Calculated properties

[r2SCAN meta-GGA] Au2In3Sn in R-3m, no. 166, R-3m site ordering, fraction of unlike pairs = 25%: average DOS within approximately ±0.4 eV of the Fermi level = 0.327 states/eV per atom, energy relative to the R3m ordering = 4.433 meV/atom
[GGA-PBE] In4Au3P7 in R3m, no. 160: average DOS within approximately ±0.4 eV of the Fermi level = 0.448 states/eV per atom
[DFT-LDA] ordered Zr0.5Ti0.5Si2 in C2/m, no. 12, under biaxial strain of +1% in the (010) plane, other dimensions fixed: average DOS within approximately ±0.4 eV of the Fermi level = 0.323 states/eV per atom
[AM05] TaAl12 in Im-3, no. 204: average DOS within approximately ±0.4 eV of the Fermi level = 0.459 states/eV per atom
[PBE+D4] Ag5LiF6 in P-3m1, -3% biaxial strain in the (0001) plane: average DOS within approximately ±0.4 eV of the Fermi level = 0.068 states/eV per atom
[GGA-PBE] WMo2N3 in P-6m2, no. 187: average DOS within approximately ±0.4 eV of the Fermi level = 0.458 states/eV per atom
[GGA-PBEsol] Ba3Ru2O7 in I4/mmm, -2% uniaxial strain along [001] (remark: doubtful): average DOS within approximately ±0.4 eV of the Fermi level = 0.502 states/eV per atom, highest spin moment of any atom = 1.134 μ_B
[PBE+D3(BJ)] TaReS2Se2 in P3m1, no. 156: average DOS within approximately ±0.4 eV of the Fermi level = 0.651 states/eV per atom, spin polarization near the Fermi level = 4.74 %, highest spin moment of any atom = 0.209 μ_B
[r2SCAN meta-GGA] NbMo2N3 in P-3m1, no. 164: average DOS within approximately ±0.4 eV of the Fermi level = 0.429 states/eV per atom
[GGA-PBE] ZrNb4VN6 in P3m1, no. 156, pressurized to 8 GPa: average DOS within approximately ±0.4 eV of the Fermi level = 0.515 states/eV per atom
[r2SCAN meta-GGA] NbSn2 in Fddd, +1% uniaxial strain along [010]: average DOS within approximately ±0.4 eV of the Fermi level = 0.473 states/eV per atom
[DFT-LDA] Chevrel phase LuMo6S8, under biaxial strain of +2.4% in the (0001) plane, other dimensions fixed (remark: doubtful): average DOS within approximately ±0.4 eV of the Fermi level = 0.284 states/eV per atom
[r2SCAN meta-GGA] Hf3CN2 in P2/m, no. 10: average DOS within approximately ±0.4 eV of the Fermi level = 0.241 states/eV per atom
[BLYP] NbTi3O8 in C2/m, no. 12 (remark: doubtful: the average over energy may be far from the value at the Fermi level itself, and can even change the other way): average DOS within approximately ±0.4 eV of the Fermi level = 0.360 states/eV per atom
[GGA-PBEsol] In3GaN2As2 in P-4m2, -2% biaxial strain in the (100) plane: average DOS within approximately ±0.4 eV of the Fermi level = 0.158 states/eV per atom, total energy per atom referenced to zero strain = 4.871 meV/atom, mean in-plane normal stress in the tension-positive convention = -2.424 GPa
[GGA-PBE] AuGaSTe in Aem2, no. 39: average DOS within approximately ±0.4 eV of the Fermi level = 0.130 states/eV per atom
[DFT-LDA] AuAg2Cu2In7 in P2: average DOS within approximately ±0.4 eV of the Fermi level = 0.363 states/eV per atom
[PW91] ordered Ta0.25Nb0.75O2 in P2/m, no. 10: average DOS within approximately ±0.4 eV of the Fermi level = 0.446 states/eV per atom
[r2SCAN+rVV10] Bi2Te in Cmce, no. 64, pressurized to 6 GPa (remark: doubtful: the average over energy may be far from the value at the Fermi level itself, and can even change the other way): average DOS within approximately ±0.4 eV of the Fermi level = 0.429 states/eV per atom
[GGA-PBE] RuCo11 in Pmm2, no. 25, -1% isotropic strain within the (001) plane: average DOS within approximately ±0.4 eV of the Fermi level = 1.090 states/eV per atom, spin polarization near the Fermi level = -34.14 %, highest spin moment of any atom = 1.708 μ_B, total energy per atom referenced to zero strain = 2.704 meV/atom, mean in-plane normal stress in the tension-positive convention = -3.944 GPa
[GGA-PBE] Li2La2Ti3S10 in I4/mmm, no. 139, pressurized to 4 GPa (remark: doubtful): average DOS within approximately ±0.4 eV of the Fermi level = 0.121 states/eV per atom
[GGA-PBEsol] ZrNbN2 in P-1, no. 2: average DOS within approximately ±0.4 eV of the Fermi level = 0.350 states/eV per atom, energy relative to the Pmma ordering = -23.19 meV/atom
[PW91] TiNb3Ir8 in P-4m2, no. 115: average DOS within approximately ±0.4 eV of the Fermi level = 1.241 states/eV per atom
[GGA-PBE] HfVN2 in Ama2: average DOS within approximately ±0.4 eV of the Fermi level = 0.511 states/eV per atom, spin polarization near the Fermi level = 1.57 %, highest spin moment of any atom = 0.457 μ_B, energy relative to the P-6m2 ordering = -55.91 meV/atom
[GGA-PBEsol] ordered Hf0.5Ti1.5VN3 in Pmm2, no. 25: average DOS within approximately ±0.4 eV of the Fermi level = 0.556 states/eV per atom
[GGA-PBE] Nb3WO8 in P2/m, -1% biaxial strain in the (001) plane: average DOS within approximately ±0.4 eV of the Fermi level = 0.438 states/eV per atom, total energy per atom referenced to zero strain = 2.062 meV/atom, mean in-plane normal stress in the tension-positive convention = -2.810 GPa
[GGA-PBE] Hf2TiNbN4 in Pmn2_1, no. 31, under biaxial strain of +2% in the (001) plane, other dimensions fixed: average DOS within approximately ±0.4 eV of the Fermi level = 0.384 states/eV per atom, total energy per atom referenced to zero strain = 17.22 meV/atom, mean in-plane normal stress in the tension-positive convention = 12.26 GPa
[GGA-PBE] ordered Ta0.5Nb0.5WS4 in Pm, no. 6: average DOS within approximately ±0.4 eV of the Fermi level = 0.529 states/eV per atom
[DFT-LDA] WNbS3Se in Pm, no. 6 (remark: doubtful): average DOS within approximately ±0.4 eV of the Fermi level = 0.445 states/eV per atom
[optB86b-vdW] Ta5WN6 in Cm: average DOS within approximately ±0.4 eV of the Fermi level = 0.253 states/eV per atom
[GGA-PBE] SnGe2WO8 in Cmm2: average DOS within approximately ±0.4 eV of the Fermi level = 0.234 states/eV per atom
[GGA-PBE] ZrSi5C5Sn in P3, no. 143: average DOS within approximately ±0.4 eV of the Fermi level = 0.244 states/eV per atom